Computed values

Within PBE+D3(BJ), Nb1 S3 Te1 W1 (Pmm2) ([001] axis strained uniaxially by +1.6%) is found to have a maximum distance from Te to its first-shell neighbors of 2.782 Å and an average lateral strain of -0.437 %.